Simulation summary

WC predicts that a (001)-oriented surface of cubic SrPtSi [P2$_1$3] (12.9 Å slab) has a calculated energy band gap of 0.00 eV.
PBEsol predicts that a (100)-oriented surface of monoclinic Ba$_2$Ca$_5$ [C2/m] (13.1 Å slab) has an average DOS within approximately ±0.2 eV of the Fermi level of 1.535 states/eV per atom.
PET-OMat-S (machine-learned potential) predicts that a (110)-oriented surface of zinc-blende boron monophosphide [F$\bar{4}$3m] (11.2 Å slab) has a surface energy σ of 1.93 J m⁻².
HSE06@PBE gives a sheet of monoclinic Mg$_4$I$_5$Br$_3$ [Cm] (2-layer-thick film) a calculated minimum direct band gap of 4.685 eV.
PBEsol predicts that a neutral Al-on-Sc antisite in C15 ScAl$_2$ (24-atom supercell, Sc-rich conditions) has a defect formation energy of 2.45 eV.
PBEsol predicts that monoclinic InAlO$_3$ [C2/m] has a θ$_D$ from elastic constants of 515.2 K.
PET-MAD-S 1.6 (machine-learned potential) predicts that tetragonal Mg$_2$ZnAs$_2$P$_4$ [P$\bar{4}$2m] has a mean atomic volume of 21.3 Å³ per atom.
PBE gives a (100)-oriented surface of monoclinic RuNiSi$_4$ [C2/m] (6.3 Å slab) an average DOS within approximately ±0.2 eV of the Fermi level of 0.491 states/eV per atom.
WC predicts that a neutral Se-on-Cd antisite (7-fold site) in trigonal BaCd$_2$CSe [P3m1] (30-atom supercell, -1% in-plane biaxial strain, (0001)-oriented in the ordered crystal's frame) has a net μ$_{spin}$ per cell of 2.025 μB and a largest local spin magnetic moment μ$_{spin}$ of 1.097 μB.
B3LYP predicts that tetragonal Rb$_2$CdI$_2$Cl$_2$ [I4/mmm] has a calculated energy band gap of 3.78 eV.
WC predicts that the (001) surface of NiCr2Te4 [C2/m] (11.9 Å film) has a calculated energy band gap of 0.00 eV.
PBE+D3(BJ) predicts that a (010)-oriented surface of monoclinic In$_2$AlPAs$_2$ [Cm] (8.2 Å slab) has an E$_{vac}$ − E$_{CBM}$ of 3.94 eV.
PBE gives K2H6SnO6 [R-3] a lattice parameter a of 6.879 angstrom, a unit-cell parameter c of 12.06 angstrom, a D$_{calc}$ of 3.012 g/cm3, an average nearest-neighbor distance of 1.306 angstrom and a mean K–neighbor distance (6 nearest neighbors) of 2.778 angstrom. As measured, it has a = 6.537 Å (Na2Sn(OH)6 type) and a density of 3.197 g/cm³ (298 K).
BLYP gives a (110)-oriented surface of monoclinic Pb$_6$S$_5$Se [P2/m] (7.4 Å slab) (remark: doubtful: it includes the strain energy of another functional's geometry) a surface energy σ of 0.31 J m⁻².
PBE predicts that a sheet of MoSSe has a lattice parameter a of 3.249 angstrom and a z$_{max}$ − z$_{min}$ of the atomic positions of 3.233 angstrom.
PBEsol gives a (11$\bar{2}$0)-oriented surface of rhombohedral Mg$_5$S$_4$Te [R$\bar{3}$m] (7.5 Å slab) a surface energy σ of 0.74 J m⁻².
PBEsol predicts that N substituting for O in MgO [Fm-3m] (1 in 16) has a net μ$_{spin}$ per cell of 0.999 μB and a largest local spin magnetic moment μ$_{spin}$ of 0.436 μB.
vdW-DF-C09 predicts that In2AlP3 [P-3m1] has an average DOS within approximately ±0.4 eV of the Fermi level of 0.410 states/eV per atom.
PBE gives a (11$\bar{2}$0)-oriented surface of rhombohedral In$_2$CTe [R3m] (6.0 Å slab) a surface energy σ of 0.52 J m⁻².
PBEsol gives the (110) surface of AuIn4 [Ccce] (5.7 Å film) a work function Φ of 4.02 eV.
EAM (force field) gives a (110)-oriented surface of L21 Co$_2$FeAl (6.0 Å slab) a surface energy σ of 1.68 J m⁻².
optB88-vdW gives yuanjiangite (AuSn) an average DOS within approximately ±0.4 eV of the Fermi level of 0.342 states/eV per atom.
PBEsol predicts that a sheet of monoclinic W$_2$S$_3$Se [Cm] (3-layer-thick film) has a calculated energy band gap of 0.67 eV.
r2SCAN+rVV10 predicts that monoclinic W$_2$MoS$_4$Se$_2$ [Cm] has a calculated minimum direct band gap of 1.546 eV.